| Formula | Functional | Result |
|---|---|---|
| silicon(111) with a phosphorus(010) overlayer | r2SCAN+rVV10 | minimum interfacial distance 2.27 Å |
| Fm-3m Al(100) on F-43m TiPtGe(100) | r2SCAN+rVV10 | minimum interfacial distance 2.43 Å; interfacial dipole 0.0298 eV |
| indium oxide (100) with a Na₂HgO₂(001) overlayer | r2SCAN+rVV10 | minimum interfacial distance 2.14 Å |
| CdZnTe₂(112) [zincblende (110)] with a LaMg₂(110) overlayer | r2SCAN+rVV10 | minimum interfacial distance 2.63 Å; interfacial dipole -1.05 eV |
| Ba₂ZnN₂(110) with a bcc tungsten(110) overlayer | r2SCAN+rVV10 | minimum interfacial distance 1.88 Å; interfacial dipole 2.93 eV |
| silicon(100) with a LaPb₃(100) overlayer | r2SCAN+rVV10 | minimum interfacial distance 2.76 Å; interfacial dipole -1.42 eV |
| calcium zirconate (010) with a tantalum nitride (101̄0) (P6̄m2) overlayer | r2SCAN+rVV10 | minimum interfacial distance 2.23 Å; interfacial dipole 1.60 eV |
| calcium zirconate (001) with an iron(110) overlayer, fit 2 | r2SCAN+rVV10 | minimum interfacial distance 2.03 Å; interfacial dipole 2.45 eV |